{"formula": "As2 Mo1 O8 Si1", "sg": "Pm, #6", "xc": "RPBE", "electron effective mass [m0]": 1.70}
{"formula": "MgZnTe2", "sg": "P-4m2", "case": "+0.8% biaxial strain in the (110) plane", "xc": "PBE", "unit cell dimension a [Å]": 4.469, "unit-cell edge length c [Å]": 6.440, "mass density [g/cc]": 4.453, "mean NN distance [Å]": 2.729, "min. Mg–1NN distance [Å]": 2.808, "largest Mg–ligand distance in the first coordination shell [Å]": 2.808}
{"formula": "CdZn2O3", "sg": "P63mc", "case": "+1.6% uniaxial strain along [0001]", "xc": "PBEsol", "unit cell dimension a [Å]": 3.295, "unit-cell edge length c [Å]": 16.76, "mass density [g/cc]": 6.136, "mean NN distance [Å]": 1.995, "min. Zn–1NN distance [Å]": 1.942, "largest Zn–ligand distance in the first coordination shell [Å]": 2.006}
{"formula": "GaAlPSb", "sg": "I212121", "xc": "SevenNet-0+D3(BJ) (machine-learned potential)", "G_H [GPa]": 21.70, "E_Hill [GPa]": 58.79}